DFT results

wurtzite AlN in P63mc, Mg on Al's site next to Sc on Al's site, charge 0, spin 1/2, about Cs symmetry, nucleus: Al with 4 N at 1.89 to 1.90 Å, 2.86 Å from the atom with the most spin / PBEsol on HSE06 geometries (remark: the isotropic part lacks core polarization) / a_iso(²⁷Al): 4.13 MHz / ²⁷Al anisotropic hyperfine constant b (A∥ = a + 2b): 0.34 MHz